According to optB88-vdW, NbZrSTe3 (P3m1) (lattice fixed to that of NbPtSTe3) has a near-Fermi-level density of states (DOS, window half-width ≈ 0.2 eV) of 0.767 states/eV per atom.

At the r2SCAN level, 1T-HfTe2 (P-3m1) (ε_biax = -2.4% in the (0001) plane) shows a near-Fermi-level density of states (DOS, window half-width ≈ 0.2 eV) of 0.234 states/eV per atom and an average electron speed at the Fermi level of 4.758 10⁵ m/s.

At the PBEsol level, Pt2Pd3Si4 (P3m1) shows a near-Fermi-level density of states (DOS, window half-width ≈ 0.2 eV) of 0.404 states/eV per atom.

At the WC level, PdZn7 (Fm-3m) shows a near-Fermi-level density of states (DOS, window half-width ≈ 0.2 eV) of 0.249 states/eV per atom.

According to HISS, CaMgZnSi2 (I-4m2) (lattice fixed to that of CaAgZnSi2) has a near-Fermi-level density of states (DOS, window half-width ≈ 0.2 eV) of 0.145 states/eV per atom, a Voigt–Reuss–Hill shear modulus of 50.26 GPa, a polycrystalline Young's modulus (Hill) of 125.2 GPa, a C11 of 153.1 GPa, a C12 of 39.64 GPa and a C13 of 43.74 GPa.

At the rev-vdW-DF2 level, Ti5Ir3Ga2 (P3m1) (lattice fixed to that of Ti5Cu3Ga2) shows a near-Fermi-level density of states (DOS, window half-width ≈ 0.2 eV) of 1.070 states/eV per atom.

At the PBEsol level, RhAgIr6 (P4/mmm) shows a near-Fermi-level density of states (DOS, window half-width ≈ 0.2 eV) of 1.242 states/eV per atom, a Voigt–Reuss–Hill shear modulus of 162.8 GPa, a polycrystalline Young's modulus (Hill) of 419.2 GPa, a C11 of 512.1 GPa, a C12 of 235.6 GPa and a C13 of 244.0 GPa.

According to WC, TiNbNi2Zn2 (P-3m1) (+1.5% biaxial strain in the (0001) plane, other dimensions held) has a near-Fermi-level density of states (DOS, window half-width ≈ 0.2 eV) of 0.503 states/eV per atom.

At the PBEsol level, NiGe (C2/m) (ε_biax = +1.5% in the (001) plane) shows a near-Fermi-level density of states (DOS, window half-width ≈ 0.2 eV) of 0.403 states/eV per atom, an E(ε) − E(0) of 4.657 meV per atom and a ⟨σ∥⟩ (tension positive) of 3.749 GPa.

According to PBEsol, LaPtAu2 (C2/c) has a near-Fermi-level density of states (DOS, window half-width ≈ 0.2 eV) of 0.436 states/eV per atom.

At the TM level, BaPd2Cd (Pmmn) shows a near-Fermi-level density of states (DOS, window half-width ≈ 0.2 eV) of 0.409 states/eV per atom.

At the r2SCAN level, LaPbBi2 (P4/mmm) (remark: doubtful) shows a near-Fermi-level density of states (DOS, window half-width ≈ 0.2 eV) of 0.603 states/eV per atom and an average electron speed at the Fermi level of 6.942 10⁵ m/s.

At the HSE06 level, CuAsSe4 (C2/m) (strained +5.4% in shear between [100] and [010]) shows a near-Fermi-level density of states (DOS, window half-width ≈ 0.2 eV) of 0.425 states/eV per atom.

At the r2SCAN level, Ta5Ru (C2/m) shows a near-Fermi-level density of states (DOS, window half-width ≈ 0.2 eV) of 0.671 states/eV per atom.

According to vdW-DF-cx, HfAgZn2 (Fm-3m) (lattice fixed to that of LaAgZn2) has a near-Fermi-level density of states (DOS, window half-width ≈ 0.2 eV) of 0.520 states/eV per atom, an average electron speed at the Fermi level of 5.234 10⁵ m/s, a C11 of 33.70 GPa, a C12 of 26.24 GPa and a C44 of -18.04 GPa.

According to HSE06, MnZnB (Cmmm) (remark: doubtful: it relaxed to a cell whose proportions differ from the given one's by over 8%) has a near-Fermi-level density of states (DOS, window half-width ≈ 0.2 eV) of 0.285 states/eV per atom, a degree of spin polarisation around EF of -31.76 % and a largest single-site spin moment (m_max) of 3.522 Bohr magnetons.